Task: estimate the DFT-PBE result for the (001) surface of alpha-MoSi2 [I4/mmm] (7.8 Å film).
Answer: density of electronic states g(E) within roughly 0.2 eV on either side of the Fermi level 0.502 states/eV per atom

Task: estimate the DFT (LDA) result for Ti3AgS3(0001) [P6_3/mmc] (6.7 Å film).
Answer: density of electronic states g(E) within roughly 0.2 eV on either side of the Fermi level 1.094 states/eV per atom

Task: estimate the DFT-PBEsol result for LaNi2Ge2 [I4/mmm].
Answer: density of electronic states g(E) within roughly 0.2 eV on either side of the Fermi level 0.782 states/eV per atom

Task: estimate the DFT (LDA) result for Ta2NbIr(110) [Fm-3m] (6.8 Å film).
Answer: density of electronic states g(E) within roughly 0.2 eV on either side of the Fermi level 0.985 states/eV per atom

Task: estimate the revPBE result for the (110) surface of PtNiAl2 [P4/mmm] (8.4 Å film).
Answer: density of electronic states g(E) within roughly 0.2 eV on either side of the Fermi level 0.488 states/eV per atom

Q: What does DFT-PBE give for the (111) surface of LaB6 [Pm-3m] (9.5 Å film)?
A: The density of electronic states g(E) within roughly 0.2 eV on either side of the Fermi level is 0.074 states/eV per atom.

Task: estimate the DFT-PBE result for Fe2PtPd(110) [Pmmm] (8.7 Å film).
Answer: density of electronic states g(E) within roughly 0.2 eV on either side of the Fermi level 0.897 states/eV per atom and highest spin moment of any atom 3.034 μ_B

Q: What does DFT (LDA) give for Co2Cu3(001) [Immm] (18.9 Å film)?
A: The density of electronic states g(E) within roughly 0.2 eV on either side of the Fermi level is 0.930 states/eV per atom, the spin polarisation near the Fermi level is -63.27 % and the highest spin moment of any atom is 1.691 μ_B.

Task: estimate the r²SCAN+rVV10 result for the (010) surface of Ba2PdO3 [Immm] (6.2 Å film).
Answer: density of electronic states g(E) within roughly 0.2 eV on either side of the Fermi level 0.560 states/eV per atom

Task: estimate the DFT (LDA) result for Hf2TaS5Se [Cm].
Answer: density of electronic states g(E) within roughly 0.2 eV on either side of the Fermi level 0.299 states/eV per atom

Task: estimate the WC result for PtSn4-type IrSn4.
Answer: density of electronic states g(E) within roughly 0.2 eV on either side of the Fermi level 0.406 states/eV per atom

Q: What does DFT-PBEsol give for HfZrN(100) [Cmmm] (15.0 Å film)?
A: The density of electronic states g(E) within roughly 0.2 eV on either side of the Fermi level is 0.634 states/eV per atom.

Task: estimate the DFT-r2SCAN result for a film, in (110) orientation, of AgPb (about 13 Å thick, with Hg for the outermost Ag).
Answer: density of electronic states g(E) within roughly 0.2 eV on either side of the Fermi level 0.486 states/eV per atom

Task: estimate the PW91 result for ordered Ta0.5Nb0.5C(110) [P4/mmm] (8.9 Å film).
Answer: density of electronic states g(E) within roughly 0.2 eV on either side of the Fermi level 0.380 states/eV per atom

Task: estimate the DFT (LDA) result for the (101) surface of Zr2Fe [I4/mcm] (6.3 Å film).
Answer: density of electronic states g(E) within roughly 0.2 eV on either side of the Fermi level 1.343 states/eV per atom

Task: estimate the DFT (LDA) result for a film, in (100) orientation, of MoPt (about 11 Å thick ({0001} on the underlying hexagonal axes)).
Answer: density of electronic states g(E) within roughly 0.2 eV on either side of the Fermi level 0.979 states/eV per atom

Task: estimate the DFT (LDA) result for a sheet of PdPtSTe [R3m] (4 layers).
Answer: density of electronic states g(E) within roughly 0.2 eV on either side of the Fermi level 0.554 states/eV per atom

Q: What does DFT-PBEsol give for TiTaC2(10-10) [R-3m] (4.5 Å film)?
A: The density of electronic states g(E) within roughly 0.2 eV on either side of the Fermi level is 0.714 states/eV per atom.

Q: What does DFT (LDA) give for rock-salt HfC(001) (9.2 Å film)?
A: The density of electronic states g(E) within roughly 0.2 eV on either side of the Fermi level is 0.161 states/eV per atom.

Task: estimate the DFT (LDA) result for PdNiSi2(010) [P2_1/m] (6.8 Å film).
Answer: density of electronic states g(E) within roughly 0.2 eV on either side of the Fermi level 0.403 states/eV per atom

Task: estimate the DFT-PBE result for ordered Hf0.5Ti0.5Si [Pmn2_1].
Answer: density of electronic states g(E) within roughly 0.2 eV on either side of the Fermi level 0.268 states/eV per atom

Task: estimate the DFT-PBEsol result for B2 TiOs [Pm-3m].
Answer: density of electronic states g(E) within roughly 0.2 eV on either side of the Fermi level 0.213 states/eV per atom

Task: estimate the DFT-PBE result for Ir5CoAl6(010) [Cmmm] (19.1 Å film).
Answer: density of electronic states g(E) within roughly 0.2 eV on either side of the Fermi level 0.274 states/eV per atom, spin polarisation near the Fermi level 4.57 % and highest spin moment of any atom 0.454 μ_B

Q: What does DFT-r2SCAN give for ZrWC2(11-20) [P-6m2] (4.6 Å film)?
A: The density of electronic states g(E) within roughly 0.2 eV on either side of the Fermi level is 0.775 states/eV per atom.

Q: What does DFT-PBE give for the (11-20) surface of hcp Fe [P63/mmc] (3.6 Å film) (remark: doubtful)?
A: The density of electronic states g(E) within roughly 0.2 eV on either side of the Fermi level is 1.938 states/eV per atom.

Task: estimate the BLYP result for MnFe6(100) [C2/m] (8.7 Å film).
Answer: density of electronic states g(E) within roughly 0.2 eV on either side of the Fermi level 1.108 states/eV per atom, spin polarisation near the Fermi level 11.42 % and highest spin moment of any atom 2.775 μ_B

Q: What does DFT-r2SCAN give for Cu(111) (16.8 Å film)?
A: The density of electronic states g(E) within roughly 0.2 eV on either side of the Fermi level is 0.306 states/eV per atom.

Task: estimate the DFT-PBEsol result for CoCu2 [P-3m1].
Answer: density of electronic states g(E) within roughly 0.2 eV on either side of the Fermi level 0.797 states/eV per atom, average Fermi velocity 3.918 10⁵ m/s, spin polarisation near the Fermi level -57.26 % and highest spin moment of any atom 1.601 μ_B

Task: estimate the DFT-r2SCAN result for the (110) surface of B2 CoFe [Pm-3m] (6.0 Å film).
Answer: density of electronic states g(E) within roughly 0.2 eV on either side of the Fermi level 0.601 states/eV per atom, spin polarisation near the Fermi level -51.62 % and highest spin moment of any atom 3.066 μ_B

Task: estimate the DFT-PBEsol result for BeGeAs2 [P3m1].
Answer: density of electronic states g(E) within roughly 0.2 eV on either side of the Fermi level 0.075 states/eV per atom

Task: estimate the DFT-PBE result for ordered W0.5Mo0.5(010) [Cmmm] (6.7 Å film).
Answer: density of electronic states g(E) within roughly 0.2 eV on either side of the Fermi level 0.920 states/eV per atom

Q: What does DFT (LDA) give for D019 Ti3In [P63/mmc] (remark: doubtful)?
A: The density of electronic states g(E) within roughly 0.2 eV on either side of the Fermi level is 0.869 states/eV per atom.